Computed values

Calculations on the reaction CH2NH2* → CH2NH* + H* on Ru(0001) with harmonic transition-state theory on RPBE//rev-vdW-DF2 yield a log10 kf(200 °C) in s⁻¹ of 2.4, a log10 kf(300 °C) in s⁻¹ of 4.3, a log10 kf(400 °C) in s⁻¹ of 5.6 and a lg(k_rev/s⁻¹) at 300 °C, site-normalised, unit coverages of 1.7.